PET-OMat-S (machine-learned potential) run on Sc2Hf2CoIrCu2 [P-4m2], +4.5% biaxial strain in the (100) plane finished: strain energy per atom = 37.90 meV per atom, average in-plane stress (tensile positive) = 7.470 GPa
SevenNet-l3i5 (machine-learned potential) run on PbTiAs2O8 [C2/m], (010) in-plane biaxial strain of +3% finished: strain energy per atom = 7.219 meV per atom, average in-plane stress (tensile positive) = 2.530 GPa
CHGNet 0.3.0 (machine-learned potential) run on L21 FeCo2Ge, (001) in-plane biaxial strain of +1% finished: strain energy per atom = -0.587 meV per atom, average in-plane stress (tensile positive) = -0.700 GPa
r2SCAN run on CsAgS3 [C2/c], (001) in-plane biaxial strain of +2% finished: strain energy per atom = 1.353 meV per atom, average in-plane stress (tensile positive) = 0.420 GPa
SCAN run on ordered SnS0.25Se0.75 [C2/m], -1.6% [001] uniaxial strain finished: strain energy per atom = 1.384 meV per atom, longitudinal stress in uniaxial tension (+) or compression (−) = -0.991 GPa
SevenNet-l3i5 (machine-learned potential) run on η-AuSn4 [Ccce], +3.6% shear deformation between [001] and [100] finished: strain energy per atom = 0.837 meV per atom, shear stress = 0.280 GPa
PBEsol run on pyrite-type SiN2, (001) in-plane biaxial strain of -1.2% finished: strain energy per atom = 5.856 meV per atom, average in-plane stress (tensile positive) = -10.75 GPa
PET-OMat-S (machine-learned potential) run on CeAuGe [P6_3mc], (11-20) in-plane biaxial strain of -2.4% finished: strain energy per atom = 11.37 meV per atom, average in-plane stress (tensile positive) = -3.437 GPa